[DFT (PBE)] NiCl2 (nickelous chloride), ultrathin sheet, on the lattice of ZnCl2: electron affinity χ = 5.6 eV
[DFT (PBEsol)] ordered HgS0.8Se0.2 (Cm): computed band gap = 0.0 eV